Calculated properties

bare Ru(0001) versus amorphous HfO2 with 6.7 OH per nm², initial uptake of tricarbonyl(trimethylenemethane)ruthenium after the inhibitor bis(dimethylamino)dimethylsilane (100 Pa; a layer with a one-molecule gap in each cell wherever it stays), precursor at 10 Pa by transition-state theory on rev-vdW-DF2//r2SCAN+rVV10 (no better than guessing on published processes) (remark: this method missed its lab check on sticking probabilities; first steps on ideal surfaces, not a film's selectivity; one patch of a glass that a learned potential made; this approach missed its lab check on selectivity; uptake on HfO2 is rough; uptake on Ru(0001) may be too high) → base-10 logarithm of the uptake rate on Ru(0001) relative to HfO2 at 350 °C 13.2